the reaction MoCl4* → MoCl3* + Cl* on Mo(110) precovered with 14.3 Zn per nm², 1.12 nm² cell by rev-vdW-DF2 => Mo-Cl separation at the saddle point for the dissociating bond 3.21 Å, magnitude of the TS imaginary frequency with the slab atoms held fixed 56 1/cm, net charge on the adsorbate at the saddle point (Bader partitioning) -1.11 e, ΔZPE‡ (forward) -0.01 eV